{"formula": "Sb2AsS2", "case": "sheet", "xc": "DFT-PBEsol", "ionization potential (IP) [eV]": 4.27}
{"formula": "rhombohedral GaSb(11-20)", "sg": "R-3m, rhombohedral", "case": "8.7 Å slab", "xc": "HSE12s", "ionization potential (IP) [eV]": 4.86, "lab value": "GaSb (F-43m): ionisation energy = 4.8 eV (photoemission threshold)"}
{"formula": "Mo2Se3Te", "sg": "P2/m", "case": "sheet, 1 layer", "xc": "HSE12s", "remark": "doubtful", "ionization potential (IP) [eV]": 5.82}
{"formula": "Sb6SeTe8", "case": "neutral tellurium vacancy defect (site 2 of 4) in a sheet, 30-atom supercell", "xc": "DFT (LDA)", "ionization potential (IP) [eV]": 5.08}
{"formula": "hexagonal HCoOCl(11-20)", "sg": "P6_3mc, hexagonal", "case": "6.6 Å slab", "xc": "hybrid DFT (HSE06)", "ionization potential (IP) [eV]": 7.89}
{"formula": "monoclinic CuGaOS(001)", "sg": "P2_1/c, monoclinic", "case": "8.8 Å slab", "xc": "HSEsol", "ionization potential (IP) [eV]": 6.03}
{"formula": "orthorhombic SrO3(100)", "sg": "Aea2, orthorhombic", "case": "11.7 Å slab", "xc": "mBEEF", "ionization potential (IP) [eV]": 4.45}
{"formula": "triclinic MgBi2F12", "sg": "P-1, triclinic", "case": "2D slab, 1 monolayer", "xc": "HSE06+D3", "ionization potential (IP) [eV]": 12.27}
{"formula": "Cd5Se3Te2", "sg": "I-4m2", "case": "(100) surface, 8.8 Å film", "xc": "HISS", "ionization potential (IP) [eV]": 6.19}
{"formula": "tetragonal ordered ZnS0.8Te0.2(100)", "sg": "I-4, tetragonal", "case": "17.4 Å slab", "xc": "r2SCAN+D3(BJ)", "ionization potential (IP) [eV]": 5.89}
{"formula": "trigonal ScTeI", "sg": "P3m1, trigonal", "case": "2D slab, 1 monolayer", "xc": "rVV10", "remark": "doubtful", "ionization potential (IP) [eV]": 5.22}
{"formula": "monoclinic CdSnO2(110)", "sg": "P2_1/m, monoclinic", "case": "8.3 Å slab", "xc": "DFT (r2SCAN)", "ionization potential (IP) [eV]": 4.94}
{"formula": "K5H4F", "sg": "Immm", "case": "(100) surface, 3.9 Å film", "xc": "DFT (r2SCAN)", "ionization potential (IP) [eV]": 3.66}
{"formula": "rhombohedral Pb2CdSn2S5(11-20)", "sg": "R-3m, rhombohedral", "case": "6.1 Å slab", "xc": "HSE03", "ionization potential (IP) [eV]": 4.65}
{"formula": "orthorhombic In2STe2(100)", "sg": "Imm2, orthorhombic", "case": "6.5 Å slab", "xc": "DFT (r2SCAN)", "ionization potential (IP) [eV]": 5.78}
{"formula": "RbNa2H3", "sg": "Immm", "case": "(010) surface, 9.5 Å film", "xc": "hybrid DFT (HSE06)", "ionization potential (IP) [eV]": 4.72}
{"formula": "orthorhombic ZnAlNO(100)", "sg": "Pca2_1, orthorhombic", "case": "13.7 Å slab", "xc": "r2SCAN+D3(BJ)-ATM", "ionization potential (IP) [eV]": 5.66}
{"formula": "trigonal PbAl2ZrO6(11-20)", "sg": "P-3m1, trigonal", "case": "5.2 Å slab", "xc": "r2SCAN+rVV10", "ionization potential (IP) [eV]": 4.72}
{"formula": "cubic HfS2(001)", "sg": "Fd-3m, cubic", "case": "12.8 Å slab", "xc": "HLE17", "ionization potential (IP) [eV]": 7.30}
{"formula": "hexagonal WTe2", "sg": "P-6m2, hexagonal", "case": "2D slab, 3 monolayers", "xc": "vdW-DF-cx", "remark": "doubtful", "ionization potential (IP) [eV]": 4.73}
{"formula": "K3InBr4", "sg": "I4/mmm", "case": "(100) surface, 16.3 Å film", "xc": "r2SCAN+D3(BJ)-ATM", "ionization potential (IP) [eV]": 4.57}
{"formula": "orthorhombic AuInTe2", "sg": "Pccm, orthorhombic", "case": "2D slab, 4 monolayers", "xc": "HSE06+D3", "ionization potential (IP) [eV]": 5.84}
{"formula": "Mg2ZnO3", "sg": "P4/nmm", "case": "(100) surface, 9.0 Å film", "xc": "DFT-PBEsol", "ionization potential (IP) [eV]": 4.55}
{"formula": "tetragonal Cu2CdSiS4(100)", "sg": "I-42m, tetragonal", "case": "8.1 Å slab", "xc": "DFT-PBEsol", "ionization potential (IP) [eV]": 5.71}